Simulation summary

NaP₂SbS₆ in #4 by DFT (LDA) => calculated widest gap near the Fermi level 2.075 eV, calculated gap between filled and empty levels 2.075 eV
tetragonal PdS, Bi atom occupying a Pd lattice site (Bi_Pd) (site 3 of 3), on 1 of 16 sublattice sites by DFT-HSE06 => calculated widest gap near the Fermi level 0.379 eV, calculated gap between filled and empty levels 0.000 eV; vs experiment: PdS (P42/m): band gap = 1.6 eV (approximate, n-type)
ZnCrSF₅ in #1, Al atom occupying a Zn lattice site (Al_Zn) (4-fold site), on 1 of 4 sublattice sites by DFT-r2SCAN (remark: doubtful: the run may have ended in a false, metastable or unconverged electronic or spin state) => calculated widest gap near the Fermi level 1.045 eV, calculated gap between filled and empty levels 1.045 eV
palmierite-type Ba3Nb2O8 in R-3m, Cs substituting for Ba (4-fold site), 1 in 6 by HLE17 => calculated widest gap near the Fermi level 4.920 eV, calculated gap between filled and empty levels 0.000 eV
CdCN₂ in #166, Mn atom occupying a Cd lattice site (Mn_Cd), Mn doping level: 25% by DSH (remark: doubtful: the k-points may have missed a band edge, or a crossing of bands) => calculated widest gap near the Fermi level 4.279 eV, calculated gap between filled and empty levels 4.279 eV
Ga₂In₃P₄As in #8, neutral In antisite on the Ga site (In_Ga) (site 1 of 2), 30-atom simulation cell by B3LYP => calculated widest gap near the Fermi level 1.869 eV, calculated gap between filled and empty levels 1.869 eV
melilite-type FeBa₂Ge₂O₇, Bi atom occupying a Ge lattice site (Bi_Ge), on 1 of 8 sublattice sites by DFT-r2SCAN => calculated widest gap near the Fermi level 1.680 eV, calculated gap between filled and empty levels 0.000 eV
NbTaAl₂O₈ in #8 by DD-RSH-CAM => calculated widest gap near the Fermi level 6.974 eV, calculated gap between filled and empty levels 6.974 eV